Calculations on holes in IrSe2 (Pnma) with r2SCAN+SOC (remark: The undoped crystal's own electrons and holes change the coefficient by 10 μV/K or more up to 10²¹ per cm³ at 300 K, up to 10²¹ at 600 K and up to 10²¹ at 900 K, and the second set's often at heavier doping and lower temperature too. Those values hang on the overlap, and on giving electrons and holes the same relaxation time. r2SCAN can close a real gap. HSE06 gives these bands no gap) yield a S (300 K, doping 1e+18 cm⁻³) of 19 μV K⁻¹, a S (300 K, doping 1e+19 cm⁻³) of 19 μV K⁻¹, a S (300 K, doping 1e+20 cm⁻³) of 22 μV K⁻¹ and a S (300 K, doping 1e+21 cm⁻³) of 25 μV K⁻¹.

Calculations on electrons in SrCl2·6H2O (P321) with r2SCAN+SOC yield a S (300 K, doping 1e+18 cm⁻³) of -396 μV K⁻¹, a S (300 K, doping 1e+19 cm⁻³) of -206 μV K⁻¹ and a S (300 K, doping 1e+20 cm⁻³) of -64 μV K⁻¹.

With HSE06+SOC, we obtain for n-type carriers in BaCa$_{2}$MgSi$_{2}$O$_{8}$ (P$\bar{3}$m1, no. 164) a S (300 K, doping 1e+18 cm⁻³) of -384 μV K⁻¹, a S (300 K, doping 1e+19 cm⁻³) of -196 μV K⁻¹ and a S (300 K, doping 1e+20 cm⁻³) of -60 μV K⁻¹.

With r2SCAN+SOC, we obtain for n-type carriers in AgMg$_{2}$GaSe$_{4}$ (I$\bar{4}$2m, no. 121) a S (300 K, doping 1e+18 cm⁻³) of -274 μV K⁻¹, a S (300 K, doping 1e+19 cm⁻³) of -108 μV K⁻¹ and a S (300 K, doping 1e+20 cm⁻³) of -28 μV K⁻¹.

With HSE06+SOC, we obtain for holes in LiAuF4 (C2/c) (remark: The holes are so heavy that they may hop rather than move in bands, which the calculation assumes) a S (300 K, doping 1e+18 cm⁻³) of 772 μV K⁻¹, a S (300 K, doping 1e+19 cm⁻³) of 573 μV K⁻¹, a S (300 K, doping 1e+20 cm⁻³) of 376 μV K⁻¹ and a S (300 K, doping 1e+21 cm⁻³) of 183 μV K⁻¹.

Calculations on p-type transport in Si$_{2}$Te$_{3}$S (Cm, no. 8) with r2SCAN+SOC (remark: The undoped crystal's own electrons and holes change the coefficient by 10 μV/K or more up to 10¹⁹ per cm³ at 900 K, and the second set's often at heavier doping and lower temperature too. Those values hang on the gap, and on giving electrons and holes the same relaxation time. r2SCAN usually makes a gap too narrow. HSE06 gives these bands a gap of 1.38 eV) yield a S (300 K, doping 1e+18 cm⁻³) of 607 μV K⁻¹, a S (300 K, doping 1e+19 cm⁻³) of 410 μV K⁻¹, a S (300 K, doping 1e+20 cm⁻³) of 225 μV K⁻¹ and a S (300 K, doping 1e+21 cm⁻³) of 78 μV K⁻¹.

With r2SCAN+SOC, we obtain for p-type transport in RuSi$_{4}$P$_{4}$ (P1, no. 1) a S (300 K, doping 1e+18 cm⁻³) of 546 μV K⁻¹, a S (300 K, doping 1e+19 cm⁻³) of 350 μV K⁻¹, a S (300 K, doping 1e+20 cm⁻³) of 179 μV K⁻¹ and a S (300 K, doping 1e+21 cm⁻³) of 82 μV K⁻¹.

With r2SCAN+SOC, we obtain for n-type carriers in Cs$_{2}$S$_{2}$O$_{8}$ (P2$_{1}$/c, no. 14) (remark: The electrons are so heavy that they may hop rather than move in bands, which the calculation assumes) a S (300 K, doping 1e+18 cm⁻³) of -774 μV K⁻¹, a S (300 K, doping 1e+19 cm⁻³) of -575 μV K⁻¹, a S (300 K, doping 1e+20 cm⁻³) of -376 μV K⁻¹ and a S (300 K, doping 1e+21 cm⁻³) of -170 μV K⁻¹.

Calculations on holes in SnO (Pbcm) with r2SCAN+SOC yield a S (300 K, doping 1e+18 cm⁻³) of 688 μV K⁻¹, a S (300 K, doping 1e+19 cm⁻³) of 490 μV K⁻¹, a S (300 K, doping 1e+20 cm⁻³) of 294 μV K⁻¹ and a S (300 K, doping 1e+21 cm⁻³) of 112 μV K⁻¹.

With r2SCAN+SOC, we obtain for p-type transport in ScAl$_{2}$F$_{9}$ (P$\bar{3}$m1, no. 164) a S (300 K, doping 1e+18 cm⁻³) of 810 μV K⁻¹, a S (300 K, doping 1e+19 cm⁻³) of 612 μV K⁻¹, a S (300 K, doping 1e+20 cm⁻³) of 414 μV K⁻¹ and a S (300 K, doping 1e+21 cm⁻³) of 216 μV K⁻¹.

Calculations on p-type transport in ZnInGaSe$_{3}$S (P1, no. 1) with HSE06+SOC yield a S (300 K, doping 1e+18 cm⁻³) of 479 μV K⁻¹, a S (300 K, doping 1e+19 cm⁻³) of 292 μV K⁻¹, a S (300 K, doping 1e+20 cm⁻³) of 157 μV K⁻¹ and a S (300 K, doping 1e+21 cm⁻³) of 64 μV K⁻¹.

With r2SCAN+SOC, we obtain for n-type carriers in Cu$_{2}$CdSnSe$_{2}$S$_{2}$ (Fmm2, no. 42) (remark: The undoped crystal's own electrons and holes change the coefficient by 10 μV/K or more up to 10¹⁸ per cm³ at 600 K and up to 10¹⁹ at 900 K, and the second set's often at heavier doping and lower temperature too. Those values hang on the gap, and on giving electrons and holes the same relaxation time. r2SCAN usually makes a gap too narrow. HSE06 gives these bands a gap of 0.82 eV) a S (300 K, doping 1e+18 cm⁻³) of -181 μV K⁻¹, a S (300 K, doping 1e+19 cm⁻³) of -67 μV K⁻¹ and a S (300 K, doping 1e+20 cm⁻³) of -27 μV K⁻¹.

Calculations on p-type transport in Ta$_{3}$S$_{5}$ (P1, no. 1) with r2SCAN+SOC (remark: The undoped crystal's own electrons and holes change the coefficient by 10 μV/K or more up to 10²⁰ per cm³ at 300 K, up to 10²⁰ at 600 K and up to 10²⁰ at 900 K, and the second set's often at heavier doping and lower temperature too. Those values hang on the overlap, and on giving electrons and holes the same relaxation time. r2SCAN can close a real gap. HSE06 gives these bands no gap) yield a S (300 K, doping 1e+18 cm⁻³) of 6 μV K⁻¹, a S (300 K, doping 1e+19 cm⁻³) of 14 μV K⁻¹, a S (300 K, doping 1e+20 cm⁻³) of 61 μV K⁻¹ and a S (300 K, doping 1e+21 cm⁻³) of 32 μV K⁻¹.

Calculations on n-type carriers in chalcostibite CuSbS$_{2}$ with r2SCAN+SOC (remark: The undoped crystal's own electrons and holes change the coefficient by 10 μV/K or more up to 10¹⁸ per cm³ at 900 K, and the second set's often at heavier doping and lower temperature too. Those values hang on the gap, and on giving electrons and holes the same relaxation time. r2SCAN usually makes a gap too narrow. HSE06 gives these bands a gap of 1.60 eV) yield a S (300 K, doping 1e+18 cm⁻³) of -628 μV K⁻¹, a S (300 K, doping 1e+19 cm⁻³) of -430 μV K⁻¹, a S (300 K, doping 1e+20 cm⁻³) of -239 μV K⁻¹ and a S (300 K, doping 1e+21 cm⁻³) of -82 μV K⁻¹.

Calculations on p-type transport in Cu$_{2}$InBS$_{4}$ (I$\bar{4}$, no. 82) with HSE06+SOC yield a S (300 K, doping 1e+18 cm⁻³) of 716 μV K⁻¹, a S (300 K, doping 1e+19 cm⁻³) of 517 μV K⁻¹, a S (300 K, doping 1e+20 cm⁻³) of 321 μV K⁻¹ and a S (300 K, doping 1e+21 cm⁻³) of 137 μV K⁻¹.

With r2SCAN+SOC, we obtain for n-type carriers in Cs$_{3}$IO$_{5}$ (Cmcm, no. 63) a S (300 K, doping 1e+18 cm⁻³) of -433 μV K⁻¹, a S (300 K, doping 1e+19 cm⁻³) of -240 μV K⁻¹, a S (300 K, doping 1e+20 cm⁻³) of -85 μV K⁻¹ and a S (300 K, doping 1e+21 cm⁻³) of -28 μV K⁻¹.